Computed values

| Compound | Case | Method | Remark | Result |
|---|---|---|---|---|
| Si(110), with one H on each top Si atom, then modified (added HF: 2.4 per nm²) | recoil ejection of SiF3 from the surface, kick along the outward normal to the group SiF3 as a whole, which has 1 Si-Si bond to the surface and whose Si lies 0.95 Å below the highest atom, 1.25 nm² cell at 0 K | r2SCAN | this method missed its lab check on differences between elements' cohesive energies | rigid separation energy of neutral SiF₃ from the surface (no atoms relaxed) 3.10 eV |
| initially clean Mo(100) with 5.1 S atoms added per nm² | recoil ejection of S from the surface, outermost S atom with 5 S-Mo bonds to the surface, recoil along the outward surface normal, 0.79 nm² cell, 0 K | r2SCAN+rVV10 on r2SCAN geometries | the same calculation in r2SCAN missed its lab check on differences between elements' cohesive energies | neutral S removal energy at frozen geometry 7.13 eV |